Relaxed structures from a DFT study of interstitial Ge near the interface of HfO2/SiO2 on Si0.75Ge0.25(001) strained to Si

They can include metastable forms and reference structures, such as a clean host or a free molecule. Learned potentials proposed many of the starting structures, and made any amorphous part.

A periodic cell (Ge45H8Hf66O260Si200, charge +1, net moment 1 μB), relaxed in HSE06:
579
Lattice="10.8885 10.8885 0 -10.8885 10.8885 0 1.0626 -0.3853 38.1647" pbc="T T T"
O 2.847 13.632 0.097
O -8.05 13.677 0.093
O -2.639 19.051 0.123
O -2.578 8.139 0.16
Si -1.422 9.278 0.205
Si 4.039 14.739 0.221
Si -6.863 14.795 0.197
Si -1.458 20.163 0.173
Si 1.589 1.772 0.315
Si 1.985 7.083 0.287
Si -6.834 9.395 0.267
Si 4.064 9.398 0.286
Si 1.594 12.624 0.33
Si 1.977 17.948 0.28
Si -3.683 6.981 0.402
Si -3.708 17.869 0.395
Si -1.761 3.575 0.497
Si -3.399 12.702 0.485
Si 7.484 12.698 0.497
Si -1.747 14.46 0.494
Si 0.189 19.019 1.444
Si 0.239 8.158 1.509
Ge -8.081 10.957 1.519
Si 3.047 5.528 1.637
Ge -5.315 8.182 1.613
Ge 5.572 8.179 1.637
Si -2.395 10.948 1.641
Ge 2.828 10.948 1.559
Si 8.493 10.941 1.63
Si -5.212 13.736 1.562
Si 5.669 13.673 1.627
Si 3.045 16.38 1.621
Ge -2.589 5.393 1.747
Ge -2.585 16.284 1.731
Ge 0.056 2.765 1.765
Ge 0.063 13.638 1.765
Si -6.632 12.362 2.844
Si -9.454 9.526 2.885
Si 4.298 12.262 2.945
Ge 1.524 4.248 2.988
Si -1.086 6.805 2.959
Si 1.52 9.527 2.98
Ge -3.897 9.608 2.961
Ge 7.005 9.614 2.97
Ge 1.549 15.092 3.002
Si -1.081 17.678 2.953
Si -3.983 4.105 3.146
Si -6.55 6.779 3.073
Si 4.323 6.807 3.114
Si -3.977 14.994 3.133
Si -1.143 1.299 3.161
Si -1.122 12.174 3.173
Si -5.299 11.05 4.241
Si 2.758 18.977 4.213
Ge 2.924 2.781 4.338
Ge -2.49 19.044 4.34
Si -2.55 2.723 4.43
Si 0.181 5.529 4.449
Ge -2.489 8.179 4.356
Si 2.91 8.204 4.38
Si -10.653 10.839 4.447
Si 5.61 10.931 4.383
Si -2.537 13.603 4.412
Ge 2.934 13.621 4.362
Si 0.179 16.378 4.434
Si -5.252 5.481 4.53
Si 5.649 5.483 4.514
Si 0.265 10.849 4.477
Si -7.11 9.869 5.264
Si 1.527 1.43 5.746
Si -1.162 4.104 5.782
Si 4.261 4.121 5.783
Si -3.804 6.801 5.821
Si 7.043 6.832 5.826
Si 1.571 6.854 5.761
Si -1.118 9.507 5.779
Si 4.287 9.549 5.776
Si 9.731 9.521 5.764
Si -3.906 12.256 5.769
Si 1.595 12.255 5.813
Si 6.976 12.258 5.754
Si -1.163 14.972 5.787
Si 4.262 14.986 5.791
Si 1.536 17.715 5.765
Ge -5.479 10.313 6.94
Ge 8.357 10.892 7.137
Si 0.19 2.757 7.167
Si -2.463 5.459 7.196
Ge 2.91 5.483 7.171
Ge 0.2 8.143 7.192
Si 5.662 8.196 7.171
Ge -2.476 10.871 7.168
Si 2.972 10.93 7.178
Si -8.066 11.015 7.179
Ge -5.272 13.632 7.153
Si 0.221 13.622 7.168
Ge 5.619 13.606 7.156
Si -2.483 16.356 7.175
Ge 2.917 16.368 7.163
Ge 0.159 19.029 7.164
Si -5.01 7.993 7.417
Si -1.146 1.365 8.523
Si 4.329 6.816 8.549
Ge -9.339 9.537 8.548
Ge -3.883 4.112 8.559
Si 1.563 4.092 8.555
Si -6.574 6.761 8.616
Si -1.121 6.771 8.618
Si 7.015 9.534 8.565
Ge 1.584 9.567 8.562
Si -6.575 12.256 8.6
Si -1.119 12.263 8.558
Si 4.302 12.256 8.596
Ge -3.883 15.016 8.562
Si 1.554 14.994 8.559
Si -1.167 17.676 8.605
Si -3.688 9.456 8.74
Si 2.956 2.792 9.93
Si 8.366 8.181 9.947
Si 0.173 10.885 9.944
Si 5.702 10.914 9.943
Si 11.041 10.892 9.917
Si 2.964 13.681 9.915
Si -5.238 5.433 10
Si 0.241 5.424 9.972
Si 5.635 5.473 9.963
Ge -7.909 8.18 9.974
Ge 2.981 8.169 9.97
Si -5.151 10.891 9.966
Ge -2.518 13.587 9.966
Ge 8.372 13.577 9.964
Si 0.218 16.334 9.957
Si -2.376 8.113 10.094
Si 1.564 1.384 11.142
Si 1.577 12.284 11.151
Si -1.169 4.099 11.298
Si -3.879 6.803 11.329
Si 1.589 6.796 11.347
Si 6.994 6.831 11.294
Si -6.488 9.55 11.308
Si 4.393 9.554 11.298
Si -1.169 14.999 11.296
Si 1.572 17.69 11.337
Si 4.325 4.11 11.377
Si -1.106 9.543 11.443
Si 9.705 9.537 11.355
Si -3.858 12.226 11.427
Si 7.013 12.221 11.412
Si 4.323 14.975 11.397
Ge -7.912 10.989 12.516
Ge 2.983 10.987 12.525
Ge 0.183 2.642 12.559
Ge 0.185 13.541 12.559
Ge -2.534 5.447 12.727
Si 2.998 5.529 12.728
Si 0.27 8.159 12.746
Ge -2.546 16.362 12.696
Si 2.991 16.419 12.716
Si 0.218 19.063 12.687
Ge -5.179 8.18 12.772
Ge 5.7 8.188 12.765
Si -2.525 10.853 12.833
Si 8.351 10.853 12.808
Si -5.212 13.614 12.78
Si 5.678 13.599 12.795
Ge 1.577 4.064 13.891
Si -9.227 9.582 13.876
Si 1.695 9.585 13.911
Ge 1.578 14.959 13.895
Si -1.126 6.833 14.102
Si -6.588 12.214 14.086
Si -1.096 12.199 14.085
Si 4.306 12.204 14.102
Si 9.782 12.189 14.073
Si -1.135 17.731 14.079
Si -6.638 6.906 14.198
Si 4.255 6.914 14.206
Si -3.888 14.989 14.164
Si 6.997 14.972 14.187
Ge -3.836 9.512 14.372
Ge 7.055 9.512 14.361
Si 2.647 2.491 15.242
Si 0.038 5.188 15.249
Si 2.653 13.384 15.246
Si 0.036 16.095 15.237
Si 0.562 0.161 15.301
Si -2.167 2.943 15.338
Si 0.572 11.053 15.316
Si -2.166 13.852 15.328
Si -7.618 8.763 15.358
Si 3.296 8.768 15.39
Si -5.821 10.414 15.405
Si 5.089 10.415 15.425
Si -5.035 5.748 15.466
Si 5.86 5.75 15.46
Si -2.619 7.816 15.648
Si 8.271 7.819 15.64
O 1.575 1.364 15.733
O 1.575 12.266 15.745
O -1.06 4.074 15.797
O -1.067 14.988 15.79
O -3.808 6.734 15.895
O 7.085 6.736 15.894
H 0.798 16.707 16.343
H 0.81 5.788 16.355
O 3.061 3.29 16.586
O 3.069 14.186 16.588
O 0.329 10.231 16.714
O -2.717 13.086 16.658
O 8.187 13.059 16.672
O 0.319 21.115 16.699
O 2.503 8.639 16.849
H -5.581 10.843 16.811
H 5.349 10.852 16.826
O 2.49 19.53 16.824
O 5.135 5.388 16.87
O 5.123 16.292 16.877
O -1.974 8.065 17.135
O -1.968 18.953 17.126
Si 1.297 9.351 17.697
Si 1.292 20.242 17.682
O 6.483 14.432 18.028
Si 2.593 3.374 18.132
Si 2.596 14.262 18.133
O -4.411 14.422 18.062
O 1.073 3.973 18.243
O -0.837 5.905 18.166
Si -3.022 13.598 18.163
Si 7.864 13.597 18.165
O 1.078 14.866 18.241
O -0.835 16.794 18.167
Si 5.321 4.638 18.282
Si 5.323 15.527 18.279
Si -1.083 7.49 18.375
O 0.348 8.239 18.382
Si -1.083 18.38 18.37
O 0.348 19.13 18.377
O -1.661 3.47 18.643
O -1.657 14.356 18.638
O 2.675 12.784 18.748
O 3.831 4.212 18.787
Si -0.382 4.482 18.817
O -8.914 10.261 18.829
O 1.975 10.258 18.848
O -8.212 12.787 18.751
O 3.838 15.093 18.792
Si -0.379 15.371 18.815
O -3.417 12.374 19.113
O 7.448 12.395 19.131
O 5.949 5.565 19.449
O -4.932 5.554 19.451
Si -8.825 11.636 19.686
Si 2.065 11.64 19.692
O -1.862 7.735 19.798
O -1.864 18.627 19.792
O 0.557 1.25 20.045
O -4.225 10.066 20.129
O 6.658 10.071 20.132
O 0.559 12.143 20.051
O -0.173 4.718 20.386
Si -3.358 11.424 20.407
Si 7.524 11.429 20.412
O -0.172 15.602 20.385
O -1.765 11.136 20.605
O 9.119 11.141 20.596
Si -4.512 5.18 20.972
O -7.966 11.457 21.031
O 2.927 11.465 21.036
Si -4.514 16.072 20.968
Si -0.506 1.021 21.213
Si -0.504 11.91 21.218
O -3.075 15.416 21.247
O -3.074 4.525 21.254
Si -1.695 7.979 21.395
Si -1.696 18.868 21.39
Hf -4.898 8.791 21.457
Hf 5.988 8.794 21.459
O -5.623 15.05 21.594
O 5.266 15.047 21.597
O -4.521 6.654 21.665
O 6.367 6.656 21.665
O 3.236 5.758 21.831
O -0.537 8.942 21.779
O -3.824 12.09 21.792
O 7.067 12.087 21.802
O 3.237 16.646 21.83
O -0.538 19.83 21.774
Hf -1.185 4.454 21.995
O -6.742 8.225 22.038
O 4.145 8.225 22.039
Hf -1.187 15.343 21.994
O -0.863 2.405 22.054
O -0.864 13.293 22.057
O -1.578 6.567 22.238
O -3.044 8.551 22.202
O 7.844 8.552 22.199
O -1.58 17.456 22.233
O 2.843 3.145 22.331
O 1.55 7.705 22.312
O 2.843 14.034 22.335
O 1.55 18.594 22.308
Si 3.876 4.368 22.355
Si 3.875 15.257 22.357
O 0.146 0.273 22.494
Si 3.008 7.188 22.532
O 0.15 11.162 22.498
Si 3.009 18.076 22.53
O -5.482 10.254 22.734
O 5.406 10.255 22.74
Hf -7.761 11.922 22.942
Hf 3.129 11.923 22.948
O 0.379 4.802 23.312
Hf 0.693 9.233 23.295
O 0.379 15.691 23.311
Hf 0.692 20.121 23.29
O -8.301 9.955 23.444
O 2.589 9.955 23.448
Hf -3.321 6.63 23.489
Hf -3.322 17.519 23.487
Hf -4.318 11.733 23.682
Hf 6.571 11.731 23.691
O -6.004 12.823 23.731
O 4.885 12.825 23.738
O 1.574 1.818 23.88
O 1.574 12.707 23.885
O 3.83 4.598 24.009
O -4.429 5.005 23.987
O 3.83 15.489 24.01
O -4.429 15.894 23.985
Hf -0.462 1.54 24.109
O -2.044 4.86 24.108
Hf -0.462 12.428 24.112
O -2.045 15.749 24.105
O 3.341 7.209 24.205
O -5.018 7.605 24.206
O 5.87 7.605 24.206
O -2.492 12.869 24.16
O 8.396 12.87 24.164
O 3.34 18.098 24.203
Hf 1.834 3.828 24.337
Hf -6.453 9.19 24.284
Hf 4.436 9.189 24.288
Hf 1.834 14.717 24.337
O 0.564 7.825 24.823
O 0.564 18.713 24.818
Hf -0.473 6.03 24.89
O -2.17 7.436 24.944
O -0.258 10.607 24.894
O 10.629 10.608 24.892
Hf -0.474 16.918 24.888
O -2.171 18.325 24.942
Hf 5.03 5.914 25.149
O -4.68 10.152 25.051
O 6.208 10.15 25.057
Hf 5.031 16.804 25.15
O -7.188 11.221 25.222
O 3.701 11.221 25.227
Hf -3.4 14.492 25.173
Hf 7.489 14.493 25.176
O 0.105 3.062 25.417
O 0.104 13.952 25.418
O 1.365 5.48 25.618
O 1.364 16.37 25.616
O -4.324 12.561 25.686
O 6.566 12.561 25.692
Hf -6.361 13.076 25.863
Hf 4.528 13.076 25.87
O 2.703 3.003 26.051
O 2.703 13.892 26.052
O -5.314 14.893 26.091
O 5.574 14.894 26.093
Hf 2.146 7.312 26.171
O -7.191 8.773 26.183
O 3.697 8.772 26.186
Hf 2.146 18.202 26.167
O -4.201 6.264 26.488
O 6.686 6.264 26.487
O 3.744 6.023 26.669
O -2.29 9.76 26.678
O 8.597 9.762 26.679
O 3.743 16.912 26.667
O -1.113 5.991 26.766
O -1.114 16.878 26.764
Hf -2.598 7.575 26.942
Hf 8.289 7.576 26.94
Hf -0.372 10.421 26.947
Hf 10.515 10.424 26.944
Hf -4.072 10.637 26.911
Hf 6.816 10.638 26.916
O 1.445 0.769 27.014
O 1.27 9.116 27.032
O 1.445 11.657 27.017
O 1.269 20.005 27.028
O -2.914 3.749 27.072
Hf -7.881 10.468 27.065
Hf 3.008 10.467 27.069
O -2.914 14.637 27.069
O -0.971 1.452 27.2
O -0.971 12.338 27.198
Hf 0.924 2.707 27.315
Hf 0.924 13.594 27.315
O -6.209 11.783 27.503
O 4.681 11.782 27.508
O -4.394 8.816 27.718
O 6.496 8.815 27.721
Hf -4.389 4.913 28.055
Hf -4.39 15.801 28.053
O 1.929 6.894 28.227
O -0.924 7.927 28.18
O 1.93 17.784 28.223
O -0.925 18.815 28.176
O -3.64 12.02 28.339
O 7.25 12.021 28.344
O -0.514 3.907 28.36
O -0.515 14.793 28.359
O 2.228 3.778 28.477
Hf -2.028 13.378 28.533
Hf 8.862 13.381 28.537
O 2.229 14.666 28.477
Hf 3.366 5.461 28.649
O -5.994 14.563 28.624
O 4.896 14.562 28.626
Hf 3.366 16.35 28.647
O -2.875 6.168 28.704
O -2.876 17.056 28.703
Hf -0.943 5.851 28.903
Hf -0.944 16.738 28.899
O -5.684 6.39 29.004
O 5.205 6.389 29.005
O -8.129 9.71 29.026
O 2.759 9.71 29.031
O -0.279 10.322 29.028
O 10.608 10.321 29.024
Hf 0.82 8.504 29.133
Hf 0.82 19.392 29.127
Hf -5.308 12.762 29.351
Hf 5.584 12.764 29.357
O 0.906 1.86 29.516
Hf -5.131 8.327 29.545
Hf 5.758 8.325 29.547
O 0.908 12.748 29.519
O -3.605 14.345 29.562
O 7.284 14.346 29.568
O -5.499 10.475 29.801
O 5.392 10.474 29.804
O -7.172 12.389 30.054
O 3.72 12.388 30.058
O 0.163 6.931 30.272
O 0.164 17.817 30.266
Hf 2.341 2.961 30.356
O -1.637 12.75 30.425
O 9.253 12.752 30.428
Hf 2.344 13.849 30.356
O 2.88 5.098 30.534
O -3.52 8.21 30.53
O 7.368 8.212 30.533
O 2.881 15.986 30.532
Hf -7.293 10.358 30.673
Hf 3.598 10.358 30.677
Hf -0.01 11.366 30.739
Hf 10.878 11.364 30.736
O -1.36 4.641 30.909
O -1.36 15.523 30.913
O 0.888 9.35 31.042
O 0.892 20.237 31.036
O -6.487 8.475 31.052
O 4.401 8.473 31.054
O -5.047 13.37 31.394
O 5.845 13.373 31.402
Hf -2.974 14.117 31.547
Hf 7.916 14.117 31.555
O 1.933 0.836 31.755
O 1.05 3.678 31.819
O 1.935 11.725 31.759
O 1.053 14.563 31.819
Si -0.318 4.487 32.12
Si -3.187 8.402 32.095
Si 7.702 8.399 32.098
Si -0.316 15.369 32.123
O 3.495 3.376 32.216
O -3.824 4.912 32.245
O 3.499 14.267 32.217
O -3.829 15.801 32.232
Hf 0.259 7.855 32.293
Hf 0.259 18.738 32.283
O 2.385 7.205 32.418
O -1.73 7.84 32.359
O -1.023 10.98 32.437
O 9.869 10.973 32.433
O 2.386 18.092 32.412
O -1.729 18.722 32.355
O -3.436 9.945 32.477
O 7.455 9.94 32.489
Hf 2.504 5.178 32.609
Hf 2.504 16.066 32.605
Si -6.073 13.474 32.657
Si 4.818 13.478 32.666
O 0.34 5.801 32.772
O -3.088 12.59 32.794
O 7.805 12.585 32.796
O 0.341 16.687 32.768
O -4.393 7.582 32.909
O 6.496 7.578 32.911
O -7.687 9.831 32.856
O 3.207 9.831 32.857
O -6.65 11.998 33.036
O 4.24 12.002 33.043
O 4.719 5.941 33.097
Hf -6.843 7.944 33.109
Hf 4.047 7.944 33.112
Si -2.492 11.13 33.08
Si 8.403 11.125 33.084
Si -8.158 11.352 33.141
Si 2.734 11.352 33.145
O 4.721 16.833 33.1
O -1.13 3.576 33.228
Si -4.52 5.934 33.245
Si 6.367 5.928 33.24
O -1.12 14.459 33.236
O -5.469 14.19 33.993
O 5.416 14.192 34.006
O 0.288 8.707 34.091
O 0.288 19.585 34.081
O 1.906 0.777 34.457
O 1.912 11.659 34.463
O 2.428 5.194 34.575
O 2.421 16.082 34.57
O -3.714 5.842 34.662
O -2.648 10.945 34.705
O 8.262 10.945 34.71
O -3.712 16.712 34.653
Si -0.919 3.424 34.882
Si -0.911 14.304 34.889
O 3.412 7.603 34.975
O 3.408 18.492 34.972
O 0.606 2.879 35.229
O 0.612 13.755 35.243
O -1.27 4.898 35.428
O -1.635 7.455 35.413
O -2.096 13.372 35.431
O 8.786 13.381 35.427
O -1.268 15.776 35.438
O -1.639 18.327 35.399
O 3.473 2.526 35.482
Si -0.14 8.128 35.521
O 3.476 13.408 35.497
Si -5.794 13.68 35.517
Si 5.1 13.663 35.527
Si -0.148 19.009 35.507
Si 1.941 1.953 35.577
Si -2.411 6.051 35.614
Si 2.433 6.445 35.59
Si 1.947 12.827 35.591
Si -2.415 16.925 35.612
Si 2.43 17.332 35.584
Si -3.096 12.12 35.712
Si 7.796 12.119 35.71
O 6.185 12.44 35.657
O -4.704 12.464 35.677
O 0.93 6.978 35.887
O 0.929 17.868 35.891
O -0.09 9.198 36.779
O 5.435 14.649 36.788
O -5.481 14.693 36.759
O -0.114 20.091 36.752
O 1.852 1.266 37.042
O 2.834 5.877 37.068
O -3.024 5.978 37.118
O 1.861 12.126 37.051
O 2.84 16.752 37.054
O -3.039 16.853 37.112
H -5.12 9.57 37.221
O -2.785 11.653 37.221
O 8.095 11.668 37.224
H -0.206 3.639 37.348
H 5.784 9.589 37.251
H -0.181 14.519 37.348
O -6.893 7.915 37.988
O 4.001 7.932 37.977
